{"formula": "monoclinic V2Ta3C5 (vanadium tantalum carbide)", "sg": "C2/m", "xc": "rVV10", "electronic DOS in a window of about ±0.2 eV centered on the Fermi energy [states/eV per atom]": 0.485}
{"formula": "trigonal CuCd5O6 (copper cadmium oxide)", "sg": "P31m", "xc": "revTPSS", "calculated E_gap [eV]": 0.00}